DFT results

formula	case	functional	remark	Hf-F bond length (min) [angstrom]	largest bond length d(Hf–F) [angstrom]	Hf-O bond length (min) [angstrom]	largest bond length d(Hf–O) [angstrom]
fluorinated monoclinic HfO2(-111), with 18.3 F per nm²	surface Hf atom (bonded to 5 F and 4 O; 2.1 Å below the surface's top heavy atom; one of 3 alike)	r²SCAN+rVV10	the surface is metastable, as it has a lower form	1.89	2.35	2.14	2.57